Computed values

Ni$_5$ZnAl$_2$ (#65) by DFT (PBEsol) -> density of states within about 0.2 eV of the Fermi energy 0.296 states/eV per atom
ZrTaS$_2$Te$_2$ (#156), -3.6% uniaxial strain along [1-100], other dimensions held by rev-vdW-DF2 -> density of states within about 0.2 eV of the Fermi energy 0.589 states/eV per atom, E(ε) − E(0) 11.48 meV/atom, tension-positive uniaxial stress -4.096 GPa
ordered Sb$_2$Se$_{0.5}$Te$_{2.5}$ (#44), at 1.5 GPa by r2SCAN-L -> density of states within about 0.2 eV of the Fermi energy 0.625 states/eV per atom
Y$_4$PdGa$_3$ (#44) by BLYP -> density of states within about 0.2 eV of the Fermi energy 0.793 states/eV per atom
Au2Ag2Ga (P4/mbm), -3% uniaxial strain along [110], other dimensions held by r2SCAN+rVV10 -> density of states within about 0.2 eV of the Fermi energy 0.303 states/eV per atom
PdPt$_2$AsTe (#11) by rMS-RPBEl -> density of states within about 0.2 eV of the Fermi energy 0.472 states/eV per atom
Ag5Cu3 (P2/m) by DFT-LDA -> density of states within about 0.2 eV of the Fermi energy 0.309 states/eV per atom
TiRh$_7$ (#225), +2% biaxial strain in the (110) plane by DFT (PBEsol) (remark: doubtful: the k-mesh, or the interpolation on it, may be too coarse) -> density of states within about 0.2 eV of the Fermi energy 0.920 states/eV per atom
NbS$_2$ (#166), +4.5% uniaxial strain along [1-100] by HSE06+D3(BJ) -> density of states within about 0.2 eV of the Fermi energy 0.453 states/eV per atom, ⟨v$_F$⟩ 5.898 10⁵ m/s, E(ε) − E(0) 17.16 meV/atom, tension-positive uniaxial stress 6.487 GPa
LaPd$_4$Al$_3$ (#12) by DFT (PBEsol) (remark: doubtful: it relaxed to a cell whose proportions differ from the given one's by over 8%) -> density of states within about 0.2 eV of the Fermi energy 0.507 states/eV per atom
Zr$_2$CoNiSi$_2$ (#12), +0.75% uniaxial strain along [100] by optB86b-vdW -> density of states within about 0.2 eV of the Fermi energy 0.621 states/eV per atom
AlB2-type TaB$_2$ (#191), -0.5% uniaxial strain along [0001] by MVS -> density of states within about 0.2 eV of the Fermi energy 0.348 states/eV per atom, ⟨v$_F$⟩ 8.503 10⁵ m/s
Pt$_2$Cu$_7$ (#162) by BLYP -> density of states within about 0.2 eV of the Fermi energy 0.400 states/eV per atom
NbW$_4$Co$_5$ (#123) by HSE06 hybrid DFT -> density of states within about 0.2 eV of the Fermi energy 0.875 states/eV per atom
MgYRh2Si2 (P-3m1) by DFT (PBEsol) -> density of states within about 0.2 eV of the Fermi energy 0.421 states/eV per atom, shear modulus (VRH average) 66.66 GPa, modulus of elasticity (Hill average) 169.6 GPa, elastic stiffness coefficient c$_{11}$ 247.9 GPa, elastic stiffness coefficient c$_{12}$ 96.12 GPa, elastic stiffness coefficient c$_{13}$ 68.44 GPa
V$_2$Se$_3$ (#12) by vdW-DF2 (remark: doubtful: the average over energy may be far from the value at the Fermi level itself, and can even change the other way) -> density of states within about 0.2 eV of the Fermi energy 0.419 states/eV per atom
AgCu$_8$ (#162), +1% uniaxial strain along [1-100] by r2SCAN meta-GGA (remark: doubtful: the k-mesh, or the interpolation on it, may be too coarse) -> density of states within about 0.2 eV of the Fermi energy 0.253 states/eV per atom
NbMoTe$_4$ (#38), -1.6% uniaxial strain along [100] by HSE06 hybrid DFT -> density of states within about 0.2 eV of the Fermi energy 0.383 states/eV per atom
VWCN (#156), -0.8% uniaxial strain along [1-100] by DFT-LDA -> density of states within about 0.2 eV of the Fermi energy 0.551 states/eV per atom
Nb$_3$Ru (#223) by SG4 -> density of states within about 0.2 eV of the Fermi energy 0.716 states/eV per atom
CeIrAl4Ga2 (P4/mmm) by HSE06 hybrid DFT -> density of states within about 0.2 eV of the Fermi energy 0.352 states/eV per atom
ZnPtSn (#216) by r2SCAN+rVV10 -> density of states within about 0.2 eV of the Fermi energy 0.357 states/eV per atom, ⟨v$_F$⟩ 11.58 10⁵ m/s
Li$_6$Cu$_2$In (#71) by r2SCAN+rVV10 -> density of states within about 0.2 eV of the Fermi energy 0.336 states/eV per atom
α-Fe, -1.6% uniaxial strain along [111] by TPSS -> density of states within about 0.2 eV of the Fermi energy 0.860 states/eV per atom, ⟨v$_F$⟩ 4.247 10⁵ m/s, spin polarisation near the Fermi level 45.12 %, highest spin magnetic moment among all atomic sites 2.274 Bohr magnetons [experiment: unstrained Fe (Im-3m): ordered moment 2.2 μB (for Fe, polarized neutron diffraction)]